Calculations on Ti4AuSnC2 (space group #187) (on the lattice of V4AuSnC2) with rVV10 yield a calculated band gap of 0.00 eV. With HSE06, we obtain for CrB-type yttrium monosilicide (space group #63) (-1.6% uniaxial strain along [100]) a calculated band gap of 0.00 eV. When unstrained YSi (Cmcm) is measured, the band gap is 0 eV (metallic, no gap). Calculations on V2Nb3N5 (space group #187) with mBEEF yield a calculated band gap of 0.00 eV. With LDA, we obtain for GaB2N2P (space group I-4m2) (on the lattice of AlB2N2P) a calculated band gap of 0.69 eV. Calculations on AgHgBiF6 (space group #143) with HSE06 yield a calculated band gap of 3.65 eV. Calculations on Si2SeS2 (space group #9) (on the lattice of Ge2SeS2) with revPBE0 yield a calculated band gap of 3.57 eV. Calculations on CsTaOBrCl3 (space group #1) with RS-DDH+SOC yield a calculated band gap of 4.38 eV. Calculations on InAl3As4 (space group P-43m) (-0.8% uniaxial strain along [001]) with HSE06 yield a calculated band gap of 2.13 eV.